First-principles data

* elementary step Al(C₂H₅)₃* → Al(C₂H₅)₂* + C₂H₅* over the Al/Ir termination of IrAl(110) after deposition of 3.9 Al atoms per nm², 1.02 nm² surface supercell: optB88-vdW//rev-vdW-DF2 (remark: the same calculation in rev-vdW-DF2 missed its lab check on clean surfaces' barriers; no saddle was found on the path; a reactant or product has no intact minimum) energy of the proposed path's top relative to the gas-phase reactant -1.87 eV
* substitutional P (on Si) at the (101) twin interface in Strukturbericht C54 TiSi₂, solute loading 1.24 atoms nm⁻², a the shortest axis, c the longest: GGA-PBEsol (remark: not checked against measurements; the solute's site lies off the boundary plane) segregation energy from the same sort of site in bulk TiSi2 (negative if bound) (most stable site) 0.08 eV
* Ge at the Σ11 (113)[1-10] symmetric tilt grain boundary in fcc Rh, one solute atom per 0.84 nm²: GGA-PBEsol (remark: the same calculation in r2SCAN missed its lab check) segregation energy from a substitutional site in bulk Rh (negative if bound) (most stable site) -0.32 eV
* amorphous In-Ga-Zn oxide (In:Ga:Zn = 2:3:1), In atom (bonded to 5 O; to 4 O without the defect; 1.75 Å from the defect) at an O vacancy (charge +2; the missing O was bonded to 2 In and 1 Ga; nearest metals In at 1.7 Å, Ga at 2.1 Å, In at 2.5 Å, Ga at 2.8 Å and Zn at 3.0 Å): HSE06 on r2SCAN geometries (remark: such values missed their lab check, which had only other elements; a learned potential made the glass; includes a lasting rearrangement of the glass) quadrupole coupling C_Q of ¹¹⁵In 121 MHz
* an O vacancy in amorphous In-Ga-Zn oxide (In:Ga:Zn = 4:1:1), mean over 5 sites with 3 In + 1 Ga around the O site: HSE (remark: a learned potential made the glass; not checked against measurements) lowest single-hop barrier (charge +2, the vacancy moves) 0.51 eV
* silicon, defect pair of the H interstitial and substitutional S, charge 0, spin 1/2, about C3v symmetry, nucleus: Si with 4 Si at 2.35 to 2.36 Å, 5.88 Å from the atom with the most spin, mean of 3 alike: PBEsol on HSE06 geometries (remark: the cell is far too small for this state) net spin on the atom (in its Voronoi cell) 0.005 electrons
* tetragonal Nb₄N₃ in I4/mmm, tetragonal, Si at the N position, lowest-energy inequivalent site, rich limits bounded by the elemental phases or spontaneous vacancy formation, competing compounds not considered: RPBE on r2SCAN geometries (remark: not checked against measurements) solution energy (Nb-rich, Si from bulk Si) 2.73 eV, solution energy (N-rich, Si from bulk Si) 4.56 eV
* diffusion of the pair of substitutional Cu and a vacancy on Ni sites along the Σ9 (221)[1-10] symmetric tilt grain boundary in CsCl-type NiAl: r²SCAN (remark: not checked against measurements) segregation energy from the same defect in bulk NiAl (negative if bound) -0.57 eV
* Si vacancy near the interface of nitrided SiO₂ on the polar faces of 4H-SiC, 3.8 Å into the 4H-SiC from interface 2, the C face, (000-1), of 4H-SiC against nitrided SiO2, at a site bonded to 4 C, Fermi level at the VBM of 4H-SiC, against Si: HISS (remark: one site in one model; the defect moves or rebonds away from this site; its rebonding leaves an atom further out short of a bond; not checked against measurements) formation energy (charge +2) 4.05 eV, formation energy (charge +1) 5.42 eV
* amorphous mixed oxide of indium, gallium and zinc in the atomic proportions 1:3:6, O atom (bonded to 2 Ga and 1 Zn at 1.85 to 2.02 Å) (the lower in coupling of 2 such), quenched, defect-free, sample ID 5: r2SCAN with semicore states (remark: such values missed their lab check; a learned potential made the glass; the sign means little, as η is near 1) quadrupole coupling C_Q of ¹⁷O 3.22 MHz
* (Li, Ta) co-doped layered hexagonal AlN with 4.17% Li and 4.17% Ta on the cation sites, layers held flat, fully relaxed, single Al₄₄Li₂Ta₂N₄₈ SQS: r2SCAN+rVV10 mean Bader charge of Al 2.53 e, mean Bader charge of Li 0.87 e, mean Bader charge of Ta 2.58 e, mean Bader charge of N -2.46 e
* transition state of the gas-phase protolysis Ir(EtCp)(CO)2 + HCl → IrCl(CO)2 + EtCpH, singlet path; EtCpH: 1-ethylcyclopentadiene: ωB97X-D3(BJ) H-C distance (forming bond) 1.28 Å, H-C Mayer bond order (forming bond) 0.57
* cubic scandium trialuminide in Pm3̄m, cubic, L1₂ structure, shear on (111) along [1̄1̄2], all other stresses relaxed: r²SCAN lowest phonon frequency (over a small supercell's wavevectors without the translations, negative if imaginary, at 17.5% shear strain) 1.47 THz
* InF₃(011̄2), reaction In(OH)3* → In vacancy + In(OH)3(g) at a top In atom (originally bonded to 6 F), surface unit cell of 1.17 nm²: r2SCAN+rVV10 (remark: not checked against measurements) desorption energy of the etch product 5.60 eV
* gas-phase protolysis SiH(CH3)3 + CH3C(O)OH → Si(CH3)3(OC(CH3)(O)) + H2: ωB97X-D3(BJ) activation entropy at 298 K and 1 bar (from separated reactants, singlet path) -163.7 J/(mol K), zero-point contribution to the activation enthalpy (from separated reactants, singlet path) -7.1 kJ/mol
* a-Si₂N₂O (1.7 NH₂ nm⁻², 3.4 OH nm⁻², 3.4 NH nm⁻²), etch step (*N)(*O)2Si(NH2) + HF(g) + H2O(g) → (*N)(*O)SiF(NH2) + *OH + H2O(g) (HF breaking the Si-O back bond, with H2O as the proton's relay), cleavage of the 1.63 Å bond of the Si initially coordinated by O at 1.63 and 1.64 Å and N at 1.71 and 1.72 Å, cell area 1.18 nm²: RPBE//r2SCAN+rVV10 (remark: r2SCAN+rVV10 missed its lab check on barriers; a higher saddle may lie on the way; a lower path may exist; its edge-sharing tetrahedra may be unusually reactive; one patch of a glass that a learned potential made; one site of one small amorphous model; the surface is metastable, as it has a lower form) activation barrier (from the adsorbed state) 1.36 eV, transition-state energy (relative to the separated reactants) 0.56 eV, reverse barrier (from the adsorbed products) 0.78 eV
* cubic tantalum monocarbide in Fm3̄m, cubic, freestanding NW (wire axis ∥ [110], D = 0.42 nm), 4 atoms/cell, cell formula Ta₂C₂: r²SCAN (remark: not checked against measurements; magnetic here, unlike the bulk, perhaps spuriously) excess energy over the bulk crystal (0 K) 2.203 eV/atom, excess energy per nominal surface area (0 K) 3.36 J/m²
* cubic diamond (Fd-3m) with 3.12% substitution of C by Al (dopant density 5.5×10²¹ cm⁻³), periodic neutral impurities, r2SCAN lattice of the undoped host, spin-orbit coupling neglected: LAK on r2SCAN geometries (remark: not checked against measurements; its carriers are neither clearly free nor bound; the valence band edge is ill-defined) shift on doping of the lowest level into which the valence band edge splits -1.490 eV, spectral weight of the lowest level into which the valence band edge splits 27 %, shift on doping of the second-lowest level into which the valence band edge splits 0.886 eV, spectral weight of the second-lowest level into which the valence band edge splits 67 %
* the reaction HCHO* → CH2* + O* on Ru(0001) precovered with 5.9 Cl per nm², 1.02 nm² cell: optB88-vdW//rev-vdW-DF2 (remark: not checked against measurements) reaction energy (each species adsorbed separately) -0.81 eV
* NH₂-functionalized reconstructed α-cristobalite SiO₂(101) after replacing 2.5 NH₂ per square nanometre with F, surface unit cell of 1.63 nm²: rev-vdW-DF2//r2SCAN+rVV10 (remark: the surface is metastable, as it has a lower form) shift of the vacuum level from the unmodified surface (against the potential deep in the slab) 1.22 eV
* Ga vacancy near the Al₂O₃/In₀.₅Ga₀.₅As(110) interface, distance 9.1 Å into In₀.₅Ga₀.₅As from interface 2, (110) lower face of In₀.₅Ga₀.₅As meeting Al₂O₃, site coordinated by 4 As: HSE (remark: one site in one model; the defect moves or rebonds away from this site) net spin moment (charge state +1) 0.00 μB, shortest distance across the vacancy, As-As (charge state +1) 2.47 Å
* an O vacancy near the interface of amorphous La2O3 on amorphous HfO2, 5.8 Å into the amorphous La2O3 from interface 2, at a site bonded to 4 La: HISS (remark: one site in one model; shallow levels aren't counted; includes a wider rearrangement of the stack; a lower structure may be missing) stable charge with the Fermi level at the VBM of amorphous La2O3 2 e, stable charge with the Fermi level at the CBM of amorphous La2O3 0.00 e
* 4H-SiC in P63mc, Al on Si's site next to interstitial F, on the hexagonal site of Si, net spin 0 μB at charge 0 and 1 μB at charge -1, in a metastable form at charge 0: HSE (remark: one charge is never the lowest (negative U)) mass-weighted displacement ΔQ between the charge states (0/-1) 7.28 amu^½ Å, largest displacement of an atom between the charge states (0/-1) 1.51 Å
* H at an interstitial site in amorphous In-W-Zn oxide (In:W:Zn = 3:1:2 at. ratio), 155-atom cell, configuration 5, Fermi energy at the conduction band edge, ½H₂ reference: DD-PBE0 (remark: a learned potential made the glass; the activation energy is too high, to judge by measurements on In-Ga-Zn oxides) lowest formation energy plus long-range migration barrier (charge +1) 1.03 eV
* indium(III) arsenide, W at the In position, 1 × 10^20 defects per cm^3, each with charge +1 and 2 unpaired electrons, no phonon scattering by free carriers: r2SCAN + T-matrix and Boltzmann transport (remark: this method missed its lab check on dopants that give free carriers; leaves out scattering by the defect's spin or reorientation; the host's gap nearly or wholly closes in this functional) mean phonon-defect scattering rate from the mass change alone (0.5 THz) 0.026 ns⁻¹, mean phonon-defect scattering rate from the mass change alone (1 THz) 1.1 ns⁻¹, mean phonon-defect scattering rate from the mass change alone (1.5 THz) 18 ns⁻¹, mean phonon-defect scattering rate from the mass change alone (2 THz) 7.8 ns⁻¹
* ZrSi2 in Cmcm, dissolved Mg, rich limits set by the pure elements or spontaneous vacancies, ignoring other compounds: r²SCAN (remark: this method missed its lab check) equilibrium activation energy of diffusion by Si vacancies, from its most stable site (Zr-rich) 1.36 eV, equilibrium activation energy of diffusion by Si vacancies, from its most stable site (Si-rich) 2.15 eV
* the reaction Co(EtCp)2* → Co(cyclo[C(CHCH3)CHCHCHCH])(EtCp)* + H* on Si-terminated CoSi2(111) precovered with 2.0 (EtCp) per nm², 1.49 nm² cell: rev-vdW-DF2 (remark: this method missed its lab check on clean surfaces' barriers; the layer rearranges into a higher form than its reference, and a lower one may exist; the search may have missed a lower arrangement of the layer) activation barrier from the adsorbed reactant 1.59 eV, energy of the transition state relative to the gas-phase reactant 0.58 eV, energy of the transition state less that on the clean surface, both relative to the gas 1.13 eV
* the reaction Ni(acac)2* + O* → Ni(acac)* + CH3C(O)2CHC(CH3)O* on Ni(111), acac: acetylacetonate: rev-vdW-DF2 Ni-C distance in the transition state (breaking bond) 3.57 Å, C-O distance in the transition state (forming bond) 1.70 Å, magnitude of the transition state's imaginary frequency (rigid slab) 355 cm-1, net Bader charge on the adsorbate in the transition state -1.71 e, zero-point correction to the forward barrier -0.01 eV
* GeH₂F-SiH₃ + HO₂⁻ reaction in aqueous solution (Ge–Si bond oxidation, SiGe cluster model), pathway other than the lowest located, oxidation via two or more elementary steps, 3 additional waters treated explicitly, 1 molar etchant: PBE0-D3(BJ)/SMD//B3LYP-D4 (remark: this method missed its lab check; rough, as a constrained structure stands in for a saddle; the vibrations don't confirm a saddle; ωB97M-V's barriers for Ge and SiGe are far above those from measured etch rates) Gibbs energy barrier at 25 °C (largest rise from the reactants or any minimum reached first) 39.0 kJ/mol
* F-43m AlP containing 3.8×10²⁰ cm⁻³ of Cd_Al defects (1.56% of Al sites), periodic neutral impurities, r2SCAN lattice of the undoped host, spin-orbit coupling neglected: TASK on r2SCAN geometries (remark: not checked against measurements; its carriers are neither clearly free nor bound; the valence band edge is ill-defined) shift on doping of the lowest level into which the valence band edge splits -0.171 eV, spectral weight of the lowest level into which the valence band edge splits 37 %, shift on doping of the second-lowest level into which the valence band edge splits 0.152 eV, spectral weight of the second-lowest level into which the valence band edge splits 61 %
* GaP in F-43m, interstitial Li at the coherent twin boundary on (111), a rotation twin, charge +1: HSE06 on r2SCAN geometries (VASP) (remark: not checked against measurements; a relaxation didn't converge; uncertain by about 0.005 eV from the potential step across the fault) segregation energy (on the lowest site in the fault, negative if bound, from the side of the polar fault on which the guest's energy is lower) -0.012 eV
* amorphous gallium zinc oxide with an atomic Ga:Zn ratio of 5:1, O atom (bonded to 3 Ga at 1.78 to 2.09 Å), quenched, defect-free, sample ID 7: LAK on r2SCAN geometries (remark: such values missed their lab check; a learned potential made the glass) quadrupole coupling C_Q of ¹⁷O 4.88 MHz